DFT results

With r2SCAN meta-GGA, we obtain for Al on Ga's site next to Ge on Ga's site in β-Ga2O3 in C2/m (charge +1, on the Ga site with 6 O at 1.94 to 2.07 Å and the Ga site with 4 O at 1.84 to 1.87 Å) a Bader charge of Ga (one atom 4.5 Å from the defect's centre) of 2.00 e.
Calculations on Ag on Ga's site in zinc-blende GaP in F-43m (charge -2, atom: Ga with 4 P at 2.30 to 2.38 Å, 3.8 Å from the defect) with r2SCAN meta-GGA yield a Bader charge of Ga (ground state) of 0.79 e and a change in the Bader charge of Ga (from the perfect crystal) of -0.01 e.
Calculations on Ga on As's site next to a vacancy of As in zinc-blende GaAs in F-43m (charge +1, atom: Ga with 3 Ga at 2.42 to 2.48 Å, part of the defect) with r2SCAN meta-GGA yield a Bader charge of Ga (ground state) of 0.09 e and a change in the Bader charge of Ga (from the perfect crystal) of -0.58 e.